Simulation summary

Crystal, Symmetry, Case, Functional, Remark, Result
amorphous Ru₇₀Ta₃₀ with one added In atom, -, "relaxed from the largest voids, site-averaged", RPBE on r²SCAN geometries, not checked against measurements; a learned potential made the glass, E_sol vs. bulk In 0.72 eV
tetragonal (P42/nmc) Hf₀.₇₅Zr₀.₂₅O₂:Mg with Mg at a cation-site fraction of 6.25% and compensating V_O at an O-site fraction of 3.12%, -, "zero pressure, one Hf₂₃Zr₇Mg₂O₆₂ SQS", DFT-LDA, "the same calculation in r2SCAN+rVV10 missed its lab check; the tetragonal cell is distorted, and is tetragonal only on average", "average low-frequency dielectric constant at constant strain 28.8; lowest principal low-frequency permittivity at constant strain, electronic plus ionic 20.8; middle principal static relative permittivity at fixed strain 29.6; largest principal static εr at constant strain 35.9"
bixbyite In₂O₃, -, "substitutional C impurity at the O site neighboring a substitutional Mo impurity at the In site (CO–MoIn), charge +3, on the In site with 6 O at 2.18 Å, atom: O with 1 C at 1.34 Å and 2 In at 2.19 to 2.45 Å, 1.3 Å from the defect", HSE06 ΔSCF on r²SCAN geometries, "such values missed their lab check; less sure, as charge may have moved towards the hole", O 1s BE shift vs. pristine crystal 3.48 eV
monoclinic HfO₂, -, "substitutional Zr impurity at the Hf site neighboring Cu in an interstitial position (Zr_Hf–Cuᵢ), charge -1, atom: Cu with 4 O at 1.95 to 2.38 Å, 4 Hf at 2.54 to 2.81 Å and 1 Zr at 2.58 Å, part of the defect", r2SCAN meta-GGA, -, ground-state partial charge on copper from Bader analysis 0.01 e
reaction MoO2(acac)2* → MoO2(CH3C(O)CHC(CH2)O)(acac)* + H* on Mo(321) precovered with 1.2 acac per nm², -, "1.67 nm² cell, acac: acetylacetonate", harmonic transition-state theory on r²SCAN+rVV10//rev-vdW-DF2, "the same calculation in rev-vdW-DF2 missed its lab check on clean surfaces' barriers; may be too fast, as any rise to the separated fragments isn't counted", "log10 k_fwd (s⁻¹) at 200 °C 2.9; log10 k_fwd (s⁻¹) at 300 °C 4.6; log10 k_fwd (s⁻¹) at 400 °C 5.9; log10 of the reactive sticking coefficient at 300 °C, neglecting site blocking by the layer 0.0"
"amorphous mixed oxide of indium, gallium and zinc in the atomic proportions 1:1:4", -, "O atom (bonded to 4 Zn; 2.58 Å from the defect) at an O vacancy with one H 3.4 Å away (charge -1; as H on metal; the missing O was bonded to 1 Ga and 2 Zn; the metals nearest to the vacant site are Zn at 1.6 Å, Zn at 1.7 Å, Zn at 2.1 Å, Zn at 2.2 Å and Zn at 3.3 Å)", r2SCAN meta-GGA, "not checked against measurements; a learned potential made the glass; it may ionize in a larger cell; metals trap two of the electrons, and in HSE06 such forms are almost never as stable as charge +1; includes a lasting rearrangement of the glass; without the cell's charged background, about 0.2 eV higher per unit of positive charge; with the core hole its sign may differ", "O 1s BE shift (initial state only) vs. mean O BE of the defect-free film -0.11 eV; O 1s binding energy shift in the initial-state approximation, relative to the same atom without the defect -0.12 eV"
"half-monolayer (2×1)-O structure on W(110), with O in threefold-coordinated hollows, after adsorbing F at an areal density of 21.2 × 10¹⁴ cm⁻²", -, "reaction 1/2 F2(g) → F(surface), 1.13 nm² surface cell", rev-vdW-DF2//r²SCAN+rVV10, "r2SCAN+rVV10 missed its lab check; a rebuilt layer, which a real surface needn't reach", average reaction energy from zero to this coverage -3.26 eV; mean reaction energy between 14.1 nm⁻² and this coverage -2.95 eV
clean β-Si₃N₄(10-10) slab, -, "C atom (bonded to 2 H, C and O) of intact adsorbed EtOH, coverage 0.76 × 10¹⁴ cm⁻²", r²SCAN ΔSCF on r²SCAN+rVV10 geometries, "its lab check passed, but had no case like this; a bond of the surface opens; less sure, as electrons probably drifted into a level that the hole pulls down", "C 1s core ionization energy (relative to the vacuum level of the surface with no adsorbate, calibrated using one experimental peak) 293.95 eV"
"AbC BaC-stacked PtSSe on PtSe₂, with PtSSe ordered Se-Pt-S from the bottom", -, "sites labeled bottom to top, uppercase for anions and lowercase for cations, strained to the same lattice parameter", rev-vdW-DF2, not checked against measurements, dipole potential step (upper vacuum relative to lower vacuum) -775.6 mV; wavenumber of the rigid-layer shear mode 18.6 cm^-1; rigid-layer compressional mode frequency 27.2 cm^-1
4H-SiC, -, "substitutional As impurity at the Si site neighboring a substitutional Sc impurity at the Si site (AsSi–ScSi), 4H polytype, charge +1, spin 1/2, on the hexagonal site of Si and the quasi-cubic site of Si, about Cs symmetry, nucleus: Si with 4 C at 1.86 to 1.88 Å, 1.86 Å from the atom with the most spin, mean of 2 alike", DD-PBE0 on HSE06 geometries, the isotropic part lacks core polarization, ²⁹Si isotropic hyperfine coupling constant 25.3 MHz; anisotropic part b of the silicon-29 hyperfine interaction (where A∥ = a + 2b) 0.65 MHz
NiSi, Pnma, "randomly distributed Mo_Ni substitutional defects, 6% of Ni sites, equivalent to 3.1 per 100 total lattice sites", r²SCAN on PBEsol geometries, "a cell changed shape, which a film might not allow", "electronic density of states at the Fermi energy, N(EF) 0.28 states/(eV atom)"
amorphous InGaZnO₄ with a surface OH density of 6.9 nm⁻², -, "C atom (in C6H14O2Ti; bonded to 3 H and C; one of 4 alike) of the adsorbed product of the step O-H* + O-Ti(OiPr)3* → (O)2Ti(OiPr)2* + iPrOH (earlier: Ti(OiPr)4 binds at O-H and loses OiPr as iPrOH), coverage 0.86 × 10¹⁴ cm⁻²", HSE06 ΔSCF on r²SCAN+rVV10 geometries, "not checked against measurements; one small patch, and a learned potential made the glass; the surface is metastable, as it has a lower form; the product may have lower forms", core-level C 1s binding-energy shift (relative to C bonded to 3 H and C in gaseous Ti(OiPr)4) -0.37 eV
zinc-blende GaP, -, "substitutional Pd impurity at the Ga site (PdGa), charge 0, spin 3/2, about Td symmetry, nucleus: P with 4 Ga at 2.36 to 2.37 Å, 5.94 Å from the atom with the most spin, mean of 12 alike", DD-PBE0 on HSE06 geometries, the ground state is unsure; the isotropic part lacks core polarization, isotropic ³¹P hyperfine coupling constant 14.2 MHz; ³¹P anisotropic hyperfine coupling constant b (A∥ = a + 2b) 4.12 MHz
gaseous BMe2(NEt2), -, name: (diethylamino)dimethylborane, binary-encounter-Bethe (BEB) theory on G0W0 levels//ωB97X-D3(BJ), not checked against measurements, total EI cross section (10 eV) 0.130 Å²; total EI cross section (12 eV) 0.570 Å²; total EI cross section (15 eV) 2.64 Å²; total EI cross section (20 eV) 7.86 Å²; total EI cross section (30 eV) 15.4 Å²; total EI cross section (50 eV) 21.5 Å²
gaseous MgO, -, name: magnesium monoxide, binary-encounter-Bethe (BEB) theory on G0W0 levels//ωB97X-D3(BJ), not checked against measurements; spin-contaminated, total EI cross section (50 eV) 4.79 Å²; total EI cross section (70 eV) 4.83 Å²; total EI cross section (100 eV) 4.55 Å²; total EI cross section (200 eV) 3.52 Å²; total EI cross section (500 eV) 2.05 Å²; total EI cross section (1000 eV) 1.24 Å²
rhombohedral LaAlO₃, -, "substitutional N impurity at the O site (NO), net magnetization 1 μB (q = 0), 0 μB (q = -1)", DD-r²SCAN, -, acceptor ionization energy (−/0) 2.52 eV; acceptor level (−/0) below Ec 3.72 eV
first intermediate species in the splitting of the Si–O linkage of Si(OH)₂F–OSi(OH)₃ (a molecular cluster model of SiO₂) by H₃PO₄ attack in water, -, "6 further explicit waters, etchant at 1 mol/L, associative path; at this point: adduct", ωB97M-V/SMD//B3LYP-D4, -, Si(central)–O(leaving) Wiberg index 0.68; IAO partial charge of the central Si 1.92 e; intrinsic atomic orbital (IAO) charge of the departing oxygen -1.03 e
"near-interface V_O, amorphous SiO₂ on 1L MoS₂", -, "4.5 Å into the amorphous SiO2 from interface 1, total charge 0, reaction: Si-Si + a free H atom → Si• + H-Si, or a bridge of H", r²SCAN+rVV10, "one path at one site in one model; may include a change elsewhere in the stack; the start was held apart, and is no minimum; a doubtful saddle; no saddle lies above both ends; not checked against measurements", ETS − EIS 0.00 eV
α-quartz SiO₂, -, "substitutional C impurity at the Si site neighboring a substitutional Ge impurity at the Si site (CSi–GeSi), net magnetization 1 μB (q = +1), 0 μB (q = 0)", HISS, -, "mass-weighted lattice relaxation ΔQ between the +1 and 0 charge states 6.21 amu^½ Å; max. atomic displacement, +1/0 0.75 Å"
V_O+NH defect near the interface of a-HfO₂ on single-layer WS₂, -, 1.1 Å into the a-HfO₂ from interface 1, HISS, one site in one model; the defect moves or rebonds away from this site; a lower structure may be missing; not checked against measurements, binding energy (positive if bound) relative to a free NH radical (Fermi level at mid-gap of monolayer WS2) 2.18 eV; binding energy (positive if bound) relative to a free NH radical (Fermi level at the CBM of monolayer WS2) 4.33 eV
monoclinic (P21/c) ZrO2 with Ge on 3.12% of the cation sites and Sn on 3.12% of the cation sites, -, "stress-free, one quasi-random Zr30GeSnO64 cell", r²SCAN+rVV10, -, ⟨Z*⟩ of Ge 4.49 e; ⟨Z*⟩ of Zr 5.29 e; ⟨Z*⟩ of Sn 4.56 e; ⟨Z*⟩ of O -2.62 e
wurtzite AlN, P6₃mc, "substitutional Li impurity at the Al site neighboring H in an interstitial position (Li_Al–Hᵢ), charge +1, Cs symmetry, atom: the defect's Li, with 1 H, 4 N and 3 Al as neighbours", r2SCAN meta-GGA, the ground state's spin is unsure, "largest wavenumber from the one-atom partial Hessian (rest of the lattice frozen) 518 cm^-1; ν̃_E (intermediate-stiffness axis, all other atoms fixed) 474 cm^-1; Einstein wavenumber along the softest principal axis (all other atoms fixed) 412 cm^-1"
CH₂CH₂I adsorbed on Ru(0001) already carrying 2.9 PF₃ adsorbates per square nanometre, -, surface cell area 1.02 nm², rev-vdW-DF2, an adsorbed state may be short-lived, Bader charge on the adsorbate (net) -0.04 e; adsorbate-induced work function change -0.67 eV; upper end of the adsorbate's harmonic vibrational spectrum 3084 cm^-1
diamond-cubic Ge, Fd-3m, "C on Ge's site next to S on Ge's site, at the measured lattice, charge +1, C3v symmetry, local vibrational mode: the 2nd highest of 2", HSE06 hybrid DFT, -, harmonic wavenumber for a supercell of 64 lattice sites with single-k-point sampling 332 cm^-1